Simulation summary

Crystal  System  Theory  Remark  ¹¹⁵In quadrupolar coupling constant C_Q [MHz]  EFG asymmetry parameter η
a-InGaZnO$_{4}$ at a low density of 5.24 g/cm³  In atom (bonded to 5 O at 2.05 to 2.19 Å), defect-free, melt-quenched sample 4  r²SCAN  such values missed their lab check, which had only other elements; a learned potential made the glass  167  0.88